Simulation summary

formula	case	theory	remark	result
samarium-doped HfO2, antipolar orthorhombic phase (Pbca), 18.8% of cation sites doped, 4.69% of oxygen sites vacant as compensation	zero stress, one Hf26Sm6O61 special quasirandom structure (SQS)	r²SCAN+rVV10	a more distorted form of the stress-free antipolar phase is lower	volume per cation 34.43 Å^3
amorphous InGaZnO4 (a-InGaZnO4)	Zn atom (bonded to 4 O; 3.57 Å from the defect) at interstitial H (charge -1; as H on metal; nearest metals In at 1.8 Å, In at 2.0 Å, Ga at 3.0 Å, Ga at 3.0 Å and In at 3.1 Å)	DFT-r2SCAN	not checked against measurements; a learned potential made the glass; usually not the lowest form at this charge; includes a lasting rearrangement of the glass; without the cell's charged background, about 0.2 eV higher per unit of positive charge; with the core hole its sign may differ	initial-state Zn 1s core-level binding energy shift relative to the Zn average in the defect-free film -0.41 eV; initial-state Zn 1s core-level binding energy shift relative to the same atom in the defect-free structure 0.00 eV
gas-phase reaction Al(CH3CH(CH3)O)(CH3)2 + cyclo[OSiH2OSiH2OSiH2] → Al(OSiH2OSiH2OSiH2OCH(CH3)2)(CH3)2	second reactant: a molecular model of a siloxane ring of three Si; surface modeled: silica	r²SCAN-D4//ωB97X-D3(BJ)	not checked against measurements	enthalpy of the singlet transition state for step 2 of 2 relative to the separated reactants at 298 K -86.9 kJ mol⁻¹
beta-Si3N4	hydrogen–oxygen complex (H_i–O_i), M_tot = 1 μ_B at q = 0, M_tot = 0 μ_B at q = -1, metastable state at q = -1	DFT-r2SCAN	one charge is never the lowest (negative U)	mass-weighted displacement ΔQ between charge states 0 and -1 2.12 amu^½ Å; largest atomic displacement between the 0 and -1 charge states 0.29 Å